formula, space group, case, method, remark, result
cubic ruthenium monoaluminide, Pm-3m, "substitutional Ti on the Al sublattice at an anti-phase boundary on (110), with a shift of 1/2[1-11], after sliding sideways from the ideal structure", r²SCAN, -, "net atomic charge of Ti from Bader analysis, site nearest the fault plane 1.42 e; d_min(Ti–X) at the site nearest the fault plane, X = any neighboring atom 2.516 Å; shortest interatomic distance to Ti at a site far from the fault 2.606 Å; V_rel (far from the fault) 2.4 Å3"
bare TiN(100), -, "surface Ti atom (bonded to 5 N, and to 2 N of the adsorbate; 0.2 Å above the adsorbate-free surface's top heavy atom) beside intact adsorbed N2O, coverage 0.86 per nm²", r²SCAN on r²SCAN+rVV10 geometries, "at best metastable, as a reacted form is lower", Ti Bader charge (ground state) 1.90 e; Bader charge of Ti with the core hole (hole charge included) 1.54 e
MoN, Pnma, "Ti migration by the interstitial mechanism, axes b < c < a", r²SCAN, -, QTAIM charge of Ti in the ground-state configuration 1.33 e; local magnetic moment on Ti in the most stable configuration 0.0 μB; relaxation volume in the lowest-energy state 18.7 Å3; shortest Ti–N interatomic distance in the most stable configuration 1.89 Å; shortest Ti–Mo interatomic distance in the most stable configuration 2.30 Å
anatase TiO2, I41/amd, "N on O's site, charge -1", r²SCAN, -, average net Bader charge of 3 titanium atoms at a distance of 1.9 Å from the defect centre 2.25 e; average net Bader charge of 2 oxygen atoms at a distance of 2.5 Å from the defect centre -1.17 e; average net Bader charge of 4 oxygen atoms at a distance of 2.8 Å from the defect centre -1.17 e; average net Bader charge of 4 oxygen atoms at a distance of 3.1 Å from the defect centre -1.17 e; average net Bader charge of 2 oxygen atoms at a distance of 3.7 Å from the defect centre -1.17 e; average net Bader charge of 2 oxygen atoms at a distance of 3.8 Å from the defect centre -1.17 e